compound; system; theory; remark; entropy change on sublimation at 298 K and 1 bar [J/(mol K)]
solid Lu(C2H12B2N)3(thf) (C2H12B2N has SMILES [BH3-][N+]([BH3-])(C)C); molecular crystal, space group P21/c, 4 formula units per primitive cell; rev-vdW-DF2; "this method missed its lab check on differences between like compounds; probably too high, as the crystal has no thermal expansion or disorder"; 246